DFT results

When orthorhombic YF3 (space group Pnma) is calculated with r2SCAN, the LTC in the direction of easiest heat flow at 300 K from the phonon Boltzmann equation at the r2SCAN level is 5.01 W/m·K.
When HgMg<sub>3</sub>Te<sub>4</sub> (space group P-43m, no. 215) is calculated with r²SCAN+rVV10, the LTC in the direction of easiest heat flow at 300 K from the phonon Boltzmann equation at the r2SCAN level is 2.26 W/m·K.
When Mg<sub>3</sub>SeS<sub>2</sub> (space group P-3m1, no. 164) (temperature: 300) is calculated with r2SCAN, the LTC in the direction of easiest heat flow at 300 K from the phonon Boltzmann equation at the r2SCAN level is 6.08 W/m·K, the isotope-pure κ<sub>ph</sub> at T = 300 K, averaged over directions (BTE, r2SCAN) is 5.89 W/m·K, the 4-phonon to total scattering rate ratio for heat-carrying modes (phonon BTE, r2SCAN, 300 K) is 11.6 %, the cutoff MFP giving half of the total lattice thermal conductivity at 300 K by the BTE with the r2SCAN meta-GGA is 14.1 nm, the phononic thermal conductivity κ<sub>ph</sub> parallel to the crystallographic a axis at 300 K from the BTE at the r2SCAN level is 6.08 W/m·K and the κ<sub>L</sub> along b at 300 K (r2SCAN, phonon BTE) is 6.08 W/m·K.
When Sn<sub>2</sub>CdMgP<sub>4</sub> (space group I-4, no. 82) (temperature: 300) is calculated with r²SCAN+rVV10, the LTC in the direction of easiest heat flow at 300 K from the phonon Boltzmann equation at the r2SCAN level is 14.53 W/m·K, the isotope-pure κ<sub>ph</sub> at T = 300 K, averaged over directions (BTE, r2SCAN) is 15.27 W/m·K, the 4-phonon to total scattering rate ratio for heat-carrying modes (phonon BTE, r2SCAN, 300 K) is 15.0 %, the cutoff MFP giving half of the total lattice thermal conductivity at 300 K by the BTE with the r2SCAN meta-GGA is 311.6 nm, the phononic thermal conductivity κ<sub>ph</sub> parallel to the crystallographic a axis at 300 K from the BTE at the r2SCAN level is 14.50 W/m·K and the κ<sub>L</sub> along b at 300 K (r2SCAN, phonon BTE) is 14.50 W/m·K.
When BeMgSe<sub>2</sub> (space group I-42d, no. 122) is calculated with r2SCAN, the LTC in the direction of easiest heat flow at 300 K from the phonon Boltzmann equation at the r2SCAN level is 19.83 W/m·K and the increase in κ<sub>L</sub> from natural abundance to isotopically pure at 300 K in r2SCAN is 9.9 %.
We ran r2SCAN on BeHgS<sub>2</sub> (space group I-42d, no. 122) and found that its LTC in the direction of easiest heat flow at 300 K from the phonon Boltzmann equation at the r2SCAN level is 2.13 W/m·K and its increase in κ<sub>L</sub> from natural abundance to isotopically pure at 300 K in r2SCAN is 0.5 %.
When CaSr<sub>3</sub>O<sub>4</sub> (space group I4/mmm, no. 139) is calculated with r2SCAN, the LTC in the direction of easiest heat flow at 300 K from the phonon Boltzmann equation at the r2SCAN level is 6.68 W/m·K.
We ran r²SCAN+rVV10 on cristobalite-like GeSe<sub>2</sub> (space group I-42d, no. 122) and found that its LTC in the direction of easiest heat flow at 300 K from the phonon Boltzmann equation at the r2SCAN level is 4.75 W/m·K.